First-principles data

InGaZnO₄ in the amorphous phase, Zn atom (bonded to 4 O; 3.88 Å from the defect) at an O vacancy (charge +2; the missing O was bonded to 1 In, 1 Ga and 1 Zn; nearest metals Zn at 2.3 Å, In at 2.6 Å, Ga at 2.7 Å, Zn at 3.2 Å and In at 3.4 Å)
functional: LAK on r2SCAN geometries
remark: such values missed their lab check; a learned potential made the glass; the sign means little, as η is near 1
⁶⁷Zn quadrupole coupling C_Q (eQV_zz/h): -21.9 MHz